{"formula": "ZrW4N5", "sg": "I4/m, tetragonal", "xc": "WC", "remark": "doubtful: it includes the strain energy of another functional's geometry", "ΔEf [eV per atom]": -0.43}
{"formula": "cubic strontium stannate", "xc": "PBE+D3(BJ)", "remark": "doubtful: it includes the strain energy of another functional's geometry", "ΔEf [eV per atom]": -2.19}
{"formula": "SrMnSi2", "sg": "I4/mmm", "xc": "LDA", "ΔEf [eV per atom]": -0.20}
{"formula": "ordered Ta0.5Nb0.5P", "sg": "Cm, monoclinic", "xc": "PBE", "ΔEf [eV per atom]": -0.99}
{"formula": "LuTiSO6", "sg": "P312, trigonal", "xc": "r2SCAN", "remark": "doubtful: it includes the strain energy of another functional's geometry", "ΔEf [eV per atom]": -2.41}
{"formula": "WAg", "sg": "Cmmm, orthorhombic", "xc": "PET-OMat-S (machine-learned potential)", "remark": "doubtful: it relaxed to a cell whose proportions differ from the given one's by over 8%", "ΔEf [eV per atom]": 0.65}
{"formula": "CaCdGeP2", "sg": "P63mc", "xc": "r2SCAN", "ΔEf [eV per atom]": -0.52}
{"formula": "NbSi3C2Ge2", "sg": "Amm2, orthorhombic", "xc": "PBE", "remark": "doubtful: it includes the strain energy of another functional's geometry", "ΔEf [eV per atom]": 0.29}